Simulation summary

a mean-field microkinetic model on optB88-vdW//rev-vdW-DF2 (worse than guessing on published processes) predicts that thermal ALD of MoSi2 on Si-terminated hexagonal MoSi2(10-11) from MoO2Br2, then SiH3N(CH3)2 (doses: 10 Pa for 2 s then 100 Pa for 10 s, with 5 s purges) (remark: this model missed its lab check; some by-products' volatility is assumed; saturation is unsure, as dense layers rebuild the surface; no growth of MoSi2, with solid SiO2 favoured; that may be false, as this functional puts deposition too far uphill; not yet steady) has a net Mo growth per cycle (200 °C) of 0.00 atoms/nm² and a net Si growth per cycle (200 °C) of 0.0066 atoms/nm².

HSE06 on r2SCAN+rVV10 geometries predicts that AlN, layered hexagonal, buckling suppressed by constraint, Si dopant on 6.25% and compensating V_cation on 2.08% of cation sites (lattice-matched in plane to wurtzite (0001), biaxially strained by -3%, one SQS supercell (Al₄₄Si₃N₄₈)) (remark: not checked against measurements) has a highest filled level relative to the wurtzite film's (aligned at the anions) of -0.23 eV and a lowest empty level relative to the wurtzite film's (aligned at the anions) of 0.37 eV.

transition-state theory on PBEsol with r2SCAN+rVV10's prefactor gives a lone W adatom on two epitaxial Zn monolayers strained to the in-plane lattice of the underlying Cu(111) (remark: not checked against measurements; the adatom is metastable, as it's lower once it enters or rearranges the surface; functionals disagree on its spin; the added element's arrangement is assumed) a rate per path of hopping in the easiest direction (25 °C) of 0.00030 s⁻¹, a rate per path of hopping in the easiest direction (100 °C) of 0.54 s⁻¹, a rate per path of hopping in the easiest direction (250 °C) of 2800 s⁻¹ and a rate per path of hopping in the easiest direction (400 °C) of 320000 s⁻¹.

r2SCAN+rVV10 gives a shorted capacitor of wurtzite ZnO (0001) between N-ended VN(111) electrodes (8 cation planes thick, rock-salt VN strained to fit the film, abrupt single-domain model, at the interface that the polarization points away from) (remark: not checked against measurements; an electrode reconstructed) an areal density of contacts from the film's O to the electrode's V of 3.7 per nm², a shortest length of contacts from the film's O to the electrode's V of 1.76 Å, a mean length of contacts from the film's O to the electrode's V of 1.76 Å, an areal density of contacts from the film's Zn to the electrode's V of 11.1 per nm², a shortest length of contacts from the film's Zn to the electrode's V of 3.18 Å and a mean length of contacts from the film's Zn to the electrode's V of 3.20 Å.

rev-vdW-DF2 gives the band of the symmetric Si-C stretch of CH3 bonded to Si (one mode per cell) at the reacting site before the step O-SiMe3* + AlMe3 → O-AlMe2* + SiMe4 (earlier: SiMe3(NMe2) binds at O-H and loses NMe2 as HNMe2) on hydroxyl-covered (0001) face of alpha-Al₂O₃ with 15.3 bridged OH groups/nm² (cell area 1.4 nm²) a mean length of the stretching bonds of 1.894 Å.

r2SCAN+rVV10 predicts that a surface N atom (bonded to 5 Ti, and to Hf of the adsorbate; 0.2 Å above the adsorbate-free surface's top heavy atom) beside intact adsorbed Hf(NEtMe)4 on clean TiN(100) (surface concentration Γ = 0.56 nm⁻²) has a shortest bond length N-Ti of 2.14 Å, a longest bond length N-Ti of 2.21 Å and a bond length N-Hf (to the adsorbate) of 2.29 Å.

PBEsol on HSE06 geometries gives Re on Ga's site in InGaZnO4 in P2/m (Ga and Zn ordered in rows, charge +1, spin 3/2, about C1 symmetry, nucleus: In with 6 O at 2.13 to 2.25 Å, 3.7 Å from the atom with the most spin) (remark: the isotropic part lacks core polarization) an isotropic ¹¹⁵In hyperfine coupling a of 60.1 MHz and an axial ¹¹⁵In hyperfine coupling b (A∥ = a + 2b) of 1.73 MHz.

harmonic transition-state theory on rev-vdW-DF2 predicts that Si₃H₈(ads) → SiH₃SiHSiH₃(ads) + H(ads) on Me-amd-precovered (3.2 nm⁻²) Co/Si-terminated CoSi(100) (1.56 nm² cell, Me-amd: N,N'-dimethylacetamidinate) (remark: this method missed its lab check on clean surfaces' barriers; the layer rearranges into a lower form than its reference; the layer has a lower arrangement that the search missed; the barrier may be far too high, as the path may not begin at the reactant's lowest pose) has a log10 of the backward rate constant in s⁻¹ (300 °C, per site at unit coverages) of 6.3.

r2SCAN ΔSCF on r2SCAN+rVV10 geometries gives a C atom (in C2H5S; bonded to 2 H, C and S) of reacted EtSH (split into C2H5S (on Zn) and H (on O)) on wurtzite (B4) ZnO with a bare (10-10) surface (surface concentration Γ = 0.75 nm⁻²) (remark: its lab check passed, but had no case like this; other products may be lower) a core-level C 1s binding energy (from the vacuum level of the adsorbate-free surface, calibrated to one measured line) of 290.28 eV.

RPBE predicts that a single B atom adsorbed on Pd(100) (remark: the same calculation in r2SCAN+rVV10 missed its lab check on barriers; the saddle lies beneath the surface; the program warned about an electronic state; the slab's magnetism may be an artefact) has a hopping diffusion barrier in the easiest direction of 0.773 eV.

r2SCAN+rVV10 gives the etch step *Ti + *OH + HCl(g) → *Ti-Cl + H2O(g) (HCl turning OH into H2O) on anatase TiO₂(001) with 4.7 terminal OH groups per nm², hydroxylated (1.28 nm² surface cell) a zero-point correction to the activation barrier (from the adsorbed state) of 0.04 eV, a zero-point correction to the transition-state energy (relative to the separated reactants) of 0.09 eV, a zero-point correction to the adsorption energy before reaction of 0.05 eV and a zero-point correction to the reaction energy (from the separated reactants to the separated products) of 0.05 eV.

RPBE//r2SCAN+rVV10 predicts that the reaction Al(CH3)2* → AlCH3* + CH3* (decomposition of an adsorbed fragment; the group's CH3 moves to a surface Al atom that is bonded to its site, and its Al atom bonds to a surface As atom that is two bonds from its site) at two bonded surface atoms (Al-CH3 and As-Al(CH3)2) on otherwise clean AlAs(110) (1.36 nm² cell) (remark: r2SCAN+rVV10 missed its lab check on barriers; the surface rearranged as it relaxed) has an activation barrier (largest rise from a minimum to a saddle) of 0.25 eV and a reverse barrier of 0.40 eV.

GGA-PBEsol predicts that an α-In2Se3-type monolayer of GaInSe3 (Se-Ga-Se-In-Se from the bottom) (the polar form is the one with its fourfold metal below, in a form that is polar, but stacked as AbBaC, on the polar form's lattice) (remark: not checked against measurements) has an energy relative to the polar form of 8.21 meV per 5-atom cell.

ωB97M-V/C-PCM//B3LYP-D4 gives the aqueous reaction of water with the SiGe model cluster Si(GeH₃)(OH)₂-GeH₃ that breaks the Si–Ge bond (no further explicit waters, etchant at 1 mol/L, an alternative to the lowest path found, direct path with no adduct) (remark: this method missed its lab check; ωB97M-V's barriers for Ge and SiGe are far above those from measured etch rates) a Gibbs energy barrier at 25 °C (largest rise from the reactants or any minimum reached first) of 131.2 kJ/mol.

r²SCAN gives chromium at the rhodium position in RhSi (rhodium monosilicide) in Pnma (chemical potentials bounded by the elemental phases or spontaneous vacancy formation, competing compounds not considered) (remark: not checked against measurements) a solution energy (Rh-rich, Cr from bulk Cr) of 1.55 eV and a solution energy (Si-rich, Cr from bulk Cr) of -0.14 eV.

DD-r2SCAN predicts that lanthanum at the zirconium position in HfZrO₄ (hafnium zirconate) in Pc (total magnetic moment 3 μB for q = +2 and 2 μB for q = +1) (remark: the same atoms are lower as another defect; the spin is unsure; the host also self-traps holes; from an extrapolated curve; such barriers missed their lab check, and real ones can be far lower) has a classical capture barrier from the configuration-coordinate curves (hole capture at charge +1) of 0.03 eV and a Marcus capture barrier (hole capture at charge +1) of 0.04 eV.

r2SCAN+rVV10 predicts that the reaction Si-Si + HBr → Si-Br + H-Si of one molecule with one Si-Si bond in amorphous hydrogenated silicon with 10 at.% hydrogen content (simulated as H₁₂Si₁₀₈) (representative site, Si–Si bond 2.29 Å, attacked Si bound to 1 H and 3 Si, leaving Si bound to 4 Si at 103°, 113° and 123° to the bond) (remark: a learned potential made the glass; some cells of the glass have a lower form) has a zero-point correction to the energy of the molecule beside the bond before it reacts (relative to the free gas and the empty glass) of 0.02 eV.

r2SCAN-D4/SMD//B3LYP-D4 predicts that the aqueous cleavage of the Ga-O bond of Ga(OH)2(H2O)-OSn(OH)3 (a cluster model of an oxide of In, Ga, Zn or Sn, such as IGZO or ITO) by HF2⁻ (plus 3 explicit H2O, etchant conc. 1 M, route beginning with attachment of the incoming group to the metal) (remark: this method missed its lab check; the metal has fewer neighbors than in many solids, so may react far more easily than its film; the metal may hold too few waters; ωB97M-V's barriers on metals are below measured ones; forms with a further bridge, which can be much lower, were left out) has a Gibbs energy barrier at 25 °C (largest rise from the reactants or any minimum reached first) of 38.7 kJ/mol and a log10 of the Eyring rate per bond in s⁻¹ (25 °C, 1 mol/L of etchant) of 6.0.

RPBE gives interfacial diffusion of Ge at the Ru(0001)/TiN(111) coincidence interface with Ti-terminated TiN (16:13 coincidence cell, rotation angle 13.9°, TiN strained by 0.3% and 0.3%) (remark: the same calculation in r2SCAN missed its lab check; an idealized interface) an activation energy including any defect formation (along [2-1-10]) of 3.34 eV, an activation energy including any defect formation (along [01-10]) of 3.34 eV, an activation energy in the easiest direction minus the bulk's of -0.82 eV and an activation energy in the easiest direction minus the bulk's, plus the segregation energy of -1.46 eV.

HSE06 on r2SCAN geometries gives a Ga atom (bonded to 4 O; 2.33 Å from the defect) at interstitial H (charge +1; as a hydroxyl; nearest metals Ga at 2.3 Å, Ga at 2.7 Å, In at 2.7 Å, Ga at 2.8 Å and Ga at 2.9 Å) in amorphous indium gallium oxide with an atomic In:Ga ratio of 1:2 (remark: such values missed their lab check; a learned potential made the glass; includes a lasting rearrangement of the glass) a quadrupole coupling C_Q of ⁷¹Ga of 18.5 MHz.

r2SCAN-D4//rev-vdW-DF2 gives solid Ti2(thd)2(OiPr)6 (molecular crystal, P-1, 1 formula unit per primitive cell, model packing from the Hf analogue (not observed), disordered crystal approximated by an ordered cell) (remark: the same calculation in rev-vdW-DF2 missed its lab check on differences between like compounds; melting and decomposition are ignored; this method overstates metal-organics' vapor pressures, on average over tenfold; a very soft mode may overstate the entropy and pressure) a log10 of the vapor pressure in Pa (25 °C) of -4.4, a log10 of the vapor pressure in Pa (125 °C) of 2.1, a log10 of the vapor pressure in Pa (175 °C) of 4.2, a log10 of the vapor pressure in Pa (225 °C) of 5.9 and a sublimation temperature at a vapor pressure of 1 Torr of 399 K.

HSE06 ΔSCF on r2SCAN+rVV10 geometries gives an N atom (in CH6AlN2; bonded to 2 H and N; accepting an H bond from N) of the adsorbed product of the step N-AlMe2* + N2H4 → N-AlMe(NHNH2)* + CH4 (earlier: AlMe3 monomer binds at N-H and loses Me as CH4) on AlN(10-10) slab with each top Al terminated by a single NH₂ and each top N by a single H (surface concentration Γ = 1.08 nm⁻²) (remark: not checked against measurements; the product may have lower forms) a core-level N 1s binding-energy shift (relative to N bonded to 2 H and N in gaseous N2H4) of -1.86 eV.

ωB97M-V/C-PCM//B3LYP-D4 gives the aqueous oxidation of the Si-Ge bond of Si(GeH3)2(OH)-GeH3 (a cluster model of SiGe) by H2O2 with F⁻ (3 further explicit waters, etchant at 1 mol/L, its parts already together, an alternative to the lowest path found, multistep oxidation) (remark: this method missed its lab check; rough, as a constrained structure stands in for a saddle; ωB97M-V's barriers for Ge and SiGe are far above those from measured etch rates) a Gibbs energy barrier at 25 °C (largest rise from the reactants or any minimum reached first) of 80.4 kJ/mol.

HSE06 on r2SCAN geometries predicts that an O atom (bonded to 2 Ga and 2 Zn at 1.90 to 2.06 Å) in amorphous gallium zinc oxide with an atomic Ga:Zn ratio of 1:1 (pristine, quenched model 5) (remark: such values missed their lab check; a learned potential made the glass) has a quadrupole coupling C_Q of ¹⁷O of -2.56 MHz.